Computed values

Crystal, Symmetry, Case, Method, Result
monoclinic Cd1 Cu2 Ge1 S3 Se1, Cm, "Cm-type order, 50% pairs of dissimilar atoms", HSE06 hybrid DFT, crystal density 4.826 g cm⁻³; average nearest-neighbor distance 2.314 angstrom; cell length a 11.01 angstrom; b-axis length 7.757 angstrom; unit-cell parameter c 7.853 angstrom; angle β between the conventional lattice vectors a and c 90.37 °
trigonal La1 Si2 Sr1 Zn2, P-3m1, "(0001) biaxial strain, ε∥ = +2.25%, ε⊥ = 0", sX-LDA, electronic density of states near the Fermi level (within about 0.2 eV) 0.398 states/eV per atom
orthorhombic Fe2 Te1, Cmcm, -, HSE06 hybrid DFT, net magnetic moment μ 1.85 μB per atom
orthorhombic Ga6 La3 Sc1 Y5, F222, -, DFT (PBEsol), cell length a 6.409 angstrom; b-axis length 12.58 angstrom; unit-cell parameter c 19.23 angstrom; crystal density 5.677 g cm⁻³; average nearest-neighbor distance 2.841 angstrom
tetragonal Ag1 Cu2 F8 Sc1, I-4, -, DFT (PBEsol), largest atomic spin magnetic moment 0.660 μ_B
monoclinic B5 C1 Si4 Ti10, Pm, "[100] axis strained by +1%, remaining dimensions unchanged", HSE06 hybrid DFT, calculated bandgap energy 0.00 eV
trigonal Be1 S4 Te2 Zn5, P3m1, -, r2SCAN meta-GGA, ΔHf -0.79 eV atom⁻¹
tetragonal Ni1 Re1 Sn1, P-42m, -, DFT (PBEsol), calculated bandgap energy 0.00 eV